As measured, the (110) surface of ZnTe (F-43m) has a surface energy of 0.56 J/m² ((110) face, fracture energy, fracture experiments). With SevenNet-l3i5 (machine-learned potential), we obtain for the (110) face of ZnTe (t_film = 10.7 Å) a surface energy of 0.23 J/m2.

Calculations on the (001) face of FeB-type TiSi (Pnma) (t_film = 9.9 Å) with GGA-PBEsol (remark: doubtful: it includes the strain energy of another functional's geometry) yield a surface energy of 2.70 J/m2.

Calculations on the (100) surface of ZrCuSi2 (P4/nmm) (7.4 Å film) with PET-MAD-S 1.6 (machine-learned potential) yield a surface energy of 1.98 J/m2.

With PET-OMat-S (machine-learned potential), we obtain for the (001) face of pyrite-type CuSe2 (t_film = 6.0 Å) a surface energy of 0.11 J/m2.